According to r²SCAN, Y2Ni9Ga in Cmmm has an energy of the cheapest swap of two unlike atoms of 0.06 eV. According to HSE06, CdAg2SiS4 in Pc (elements: metals) has an energy of the cheapest swap of two unlike atoms of 0.25 eV. According to r²SCAN, C11b NbSi2 (elements: metals) has an energy of the cheapest swap of two unlike atoms of 2.98 eV. According to r²SCAN, Mg2Ca2P3 in C2/m (elements: metals) has an energy of the cheapest swap of two unlike atoms of 1.72 eV. According to r²SCAN, CoFeB in Fmmm has an energy of the cheapest swap of two unlike atoms of -0.13 eV. At the r²SCAN level, NiAu3 in P4/mmm shows an energy of the cheapest swap of two unlike atoms of 0.57 eV. According to r2SCAN+rVV10, BiThTe in P4/nmm has an energy of the cheapest swap of two unlike atoms of 0.40 eV. At the r²SCAN level, LiPa3O8 in C2 (elements: metals) shows an energy of the cheapest swap of two unlike atoms of 0.69 eV.